Computed values

Task: estimate the r2SCAN+rVV10 result for GaTeF [Pm].
Answer: electron effective mass 0.37 m_e

Q: What does r2SCAN give for LaPtAsO [P4/nmm]?
A: The formation energy is -2.0 eV/atom.

Q: What does r2SCAN+rVV10 give for CeBiNSe₂ [P4/nmm]?
A: The nearest neighbours (Ce–N) is 2.30 Å and the nearest neighbours (Bi–Se) is 2.65 Å.

Q: What does r2SCAN shifted to the HSE06 gap give for K₂LiCuH₄ (potassium lithium copper hydride) [Fddd]?
A: The onset of direct absorption at 1 per μm is 3.52 eV, the calculated onset above band gap is 0.39 eV, the onset of direct absorption at 10 per μm is 3.90 eV, the direct absorption at 589 nm is 0.00 per μm and the efficiency of an ideal solar cell 0.5 μm thick by direct absorption is 1.2 %.